Simulation summary

r2SCAN predicts that Co–Ga–Zr–B glass (75 at.% Co, 12 at.% Ga, 7 at.% Zr and 6 at.% B) (remark: a learned potential made the glass) has a harmonic heat capacity (500 K) of 0.404 J/(g K) and a harmonic heat capacity (600 K) of 0.408 J/(g K).
r2SCAN gives Co–Fe–B glass (45 at.% Co, 20 at.% Fe and 35 at.% B) (remark: a learned potential made the glass) a harmonic heat capacity (100 K) of 0.219 J/(g K), a harmonic heat capacity (150 K) of 0.329 J/(g K), a harmonic heat capacity (200 K) of 0.403 J/(g K), a harmonic heat capacity (250 K) of 0.454 J/(g K), a harmonic heat capacity (300 K) of 0.488 J/(g K) and a harmonic heat capacity (400 K) of 0.531 J/(g K).
r2SCAN predicts that Mo–Ni glass (65 at.% Mo and 35 at.% Ni) (remark: a learned potential made the glass) has a harmonic heat capacity (500 K) of 0.294 J/(g K) and a harmonic heat capacity (600 K) of 0.296 J/(g K).
r2SCAN+rVV10 predicts that amorphous InZnSnHfOx (In:Zn:Sn:Hf = 51:22:18:9) (remark: a learned potential made the glass) has a harmonic heat capacity (100 K) of 0.167 J/(g K), a harmonic heat capacity (150 K) of 0.241 J/(g K), a harmonic heat capacity (200 K) of 0.298 J/(g K), a harmonic heat capacity (250 K) of 0.339 J/(g K), a harmonic heat capacity (300 K) of 0.368 J/(g K) and a harmonic heat capacity (400 K) of 0.405 J/(g K).